Calculated properties

Within r²SCAN, an O atom (bonded to 1 In, 1 Ga and 1 Zn; to 2 In, 1 Ga and 1 Zn without the defect; 2.93 Å from the defect) at an O vacancy holding one H (charge -1; as H on metal; the missing O was bonded to 2 In and 2 Zn; nearest metals In at 1.5 Å, In at 2.1 Å, Zn at 2.5 Å, Zn at 2.6 Å and Ga at 3.9 Å) in low-density a-InGaZnO₄ model with ρ = 5.24 g·cm⁻³ (remark: such values missed their lab check; a learned potential made the glass; metals trap two of the electrons, and in HSE06 such forms are almost never as stable as charge +1) is found to have an electric quadrupole coupling constant C_Q of the O-17 nucleus of 3.50 MHz and a ηQ of 0.44.